{"formula": "Ga5NiPdSr", "sg": "Imm2, orthorhombic", "xc": "LDA", "N(E) within ~0.2 eV of EF [states/eV per atom]": 0.299}
{"formula": "Pt2YGe", "sg": "Pnma, orthorhombic", "case": "Al_{Ge}, 1 in 8", "xc": "r2SCAN", "substitution energy [eV]": -0.71}
{"formula": "Y3Sb2Se", "sg": "P-3m1, trigonal", "xc": "PBEsol", "formation enthalpy [eV per atom]": -1.43}
{"formula": "BiSn3In (1 0 0)", "sg": "P21/m, monoclinic", "case": "7.7 Å film", "xc": "LDA", "remark": "doubtful", "N(E) within ~0.2 eV of EF [states/eV per atom]": 0.499}
{"formula": "CuPd3Fe (1 0 0)", "sg": "Cmcm, orthorhombic", "case": "3.9 Å film", "xc": "r2SCAN", "surface energy γ [J/m²]": 1.80}
{"formula": "Hf2CuLaN4", "sg": "Cmcm, orthorhombic", "case": "Sr_{La}, 1 in 6", "xc": "HSE06", "calculated widest gap in the density of states around EF [eV]": 0.915, "calculated E_LUMO − E_HOMO [eV]": 0.000}
{"formula": "zinc-blende GaN", "sg": "F-43m", "case": "Cl substituting for N, 1 in 16", "xc": "r²SCAN+D4", "max. atomic spin moment ms [Bohr magnetons]": 0.000}
{"formula": "AuYSrSe3", "sg": "Cmcm, orthorhombic", "xc": "r2SCAN", "calculated widest gap in the density of states around EF [eV]": 1.567, "calculated E_LUMO − E_HOMO [eV]": 1.567}
{"formula": "ordered PbSn2S1.5Se1.5 (1 1 0)", "sg": "P2/m, monoclinic", "case": "3.6 Å film", "xc": "HSE06", "ionisation energy [eV]": 4.91}
{"formula": "CaF2", "sg": "Fm-3m", "case": "Te substituting for Ca, 1 in 8", "xc": "PET-OMat-S (machine-learned potential)", "substitution energy [eV]": 9.46}
{"formula": "BaBiBO4", "sg": "C2/m", "case": "neutral Bi vacancy, 42-atom cell", "xc": "DSH", "calculated E_LUMO − E_HOMO [eV]": 3.263, "total magnetic moment per cell [Bohr magnetons]": 1, "max. atomic spin moment ms [Bohr magnetons]": 0.565}
{"formula": "MgGa2SiN4", "sg": "I-42m", "case": "Cd substituting for Ga, 1 in 10", "xc": "r2SCAN", "substitution energy [eV]": 3.91}
{"formula": "Al5ZnSc6", "sg": "Cmmm, orthorhombic", "case": "V_{Al}⁰ (site 3 of 3), 36-atom cell, from the pure elements", "xc": "PBEsol", "E_form [eV]": 1.84}
{"formula": "Al5GaPAs5", "sg": "Pmm2, orthorhombic", "case": "Sb_{P}, 1 in 4", "xc": "PBEsol", "substitution energy [eV]": 0.89}
{"formula": "Cu2CaSb2O4Se2", "sg": "C2/m, monoclinic", "case": "Bi_{Sb}, 1 in 8", "xc": "r2SCAN", "N(E) within ~0.4 eV of EF [states/eV per atom]": 0.349}
{"formula": "CaMgAl", "sg": "P-62m", "case": "Ge substituting for Al (next to 6 Ca and 3 Mg), 1 in 9", "xc": "LDA", "N(E) within ~0.4 eV of EF [states/eV per atom]": 0.461}
{"formula": "Cu4MnSc5 (1 1 0)", "sg": "P4/mmm, tetragonal", "case": "9.0 Å film", "xc": "r2SCAN", "remark": "doubtful", "surface energy γ [J/m²]": 1.30}
{"formula": "MoTaHf2Si2 (1 0 0)", "sg": "Pmn21, orthorhombic", "case": "5.3 Å film", "xc": "EV93", "N(E) within ~0.2 eV of EF [states/eV per atom]": 0.850}
{"formula": "V2Pb3BaO8", "sg": "Amm2, orthorhombic", "xc": "MACE-MPA-0 (machine-learned potential)", "ω_max(Γ) of the simulation cell [cm⁻¹]": 621.7}
{"formula": "VK3O4", "sg": "I-42m, tetragonal", "xc": "PBEsol", "calculated Eg (direct) [eV]": 3.803}
{"formula": "Sn3Ti2S8Se2", "sg": "P3m1, trigonal", "case": "Sn_{Ti}⁰ (site 2 of 2), 45-atom cell", "xc": "HSE06+D3(BJ)", "remark": "doubtful", "calculated widest gap in the density of states around EF [eV]": 0.319, "calculated E_LUMO − E_HOMO [eV]": 0.319}
{"formula": "Au3Pd4Sc (1 0 0)", "sg": "I4/mmm, tetragonal", "case": "6.1 Å film", "xc": "r2SCAN", "calculated energy gap [eV]": 0.00}
{"formula": "Ga3RhLa", "sg": "I4mm, tetragonal", "case": "La_{Ga}⁰ (5-fold site), 25-atom cell, from the pure elements", "xc": "r²SCAN+D3(BJ)-ATM", "E_form [eV]": 1.24}
{"formula": "RuMg3", "sg": "I4/mmm, tetragonal", "xc": "PET-OMat-S (machine-learned potential)", "formation enthalpy [eV per atom]": 0.03}